First-principles data

HfNb$_2$Si [Cmcm] | r2SCAN | average volume per atom 18.1 Å³/atom
Fe$_3$Co$_7$ [C2/m] | r2SCAN | average volume per atom 11.2 Å³/atom
SrCmN$_2$ [R$\bar{3}$m] | r2SCAN | average volume per atom 16.7 Å³/atom
Sr$_3$Ce$_3$NpN$_8$ [R$\bar{3}$m] | r2SCAN | average volume per atom 17.7 Å³/atom